Computed values

Calculations on a neutral Rh vacancy in hexagonal Gd25Rh53 (P-6m2) (rhodium chemical potential at its upper limit) with r2SCAN yield a ΔEf of 1.17 eV.

Calculations on a neutral Ti vacancy in tetragonal CuRh2Ti (P42/mmc) (titanium chemical potential at its upper limit) with r2SCAN yield a ΔEf of 4.24 eV.

With r2SCAN, we obtain for a neutral O vacancy in monoclinic CaO4Te (P2/c) (oxygen chemical potential at its upper limit) a ΔEf of 1.86 eV.

With r²SCAN+rVV10, we obtain for a neutral N vacancy in monoclinic N3PaSr2 (C2/m) (nitrogen chemical potential at its upper limit) a ΔEf of 3.75 eV.

Calculations on a neutral Co vacancy in CoCuAl2 (Fm-3m) (Co-rich) with r2SCAN yield a ΔEf of 0.41 eV.

With r2SCAN, we obtain for a neutral Ni vacancy in tetragonal FeMnNi4Rh2 (I4/mmm) (nickel chemical potential at its upper limit) a ΔEf of 1.89 eV.

Calculations on a neutral N vacancy in MnU2N4 (I4/mmm) (N-rich) with r2SCAN yield a ΔEf of 2.02 eV.

With r2SCAN, we obtain for a neutral Tl vacancy in tetragonal LaMo2O8Tl (I-4) (thallium chemical potential at its upper limit) a ΔEf of 2.28 eV.

Calculations on a neutral vanadium vacancy in rhombohedral Gd4O4Se5V3 (R-3m) (vanadium chemical potential at its upper limit) with r2SCAN yield a ΔEf of 1.42 eV.

With r2SCAN, we obtain for a neutral Fe vacancy in orthorhombic FePt2Ti (Pmmn) (iron chemical potential at its upper limit) a ΔEf of 1.12 eV.

Calculations on a neutral Ag vacancy in Ba4AgHgGeSb (P4/mmm) (Ag-rich) with r2SCAN yield a ΔEf of -0.08 eV.

With r2SCAN, we obtain for a neutral S vacancy in cubic Bi2Pd3S2 (I213) (sulfur chemical potential at its upper limit) a ΔEf of 1.71 eV.

Calculations on a neutral Be vacancy in hexagonal BaBe3O4 (P-62c) (beryllium chemical potential at its upper limit) with r2SCAN yield a ΔEf of 8.34 eV.

With r²SCAN+rVV10, we obtain for a neutral O vacancy in cubic Ba2HfO6Pd (Fm-3m) (oxygen chemical potential at its upper limit) a ΔEf of 2.90 eV.

Calculations on a neutral O vacancy in trigonal K2MgNiO7Si2 (P312) (oxygen chemical potential at its upper limit) with r²SCAN+U yield a ΔEf of 6.34 eV.

Calculations on a neutral Ni vacancy in orthorhombic MoNiPd (Pmmn) (nickel chemical potential at its upper limit) with r2SCAN yield a ΔEf of 1.96 eV.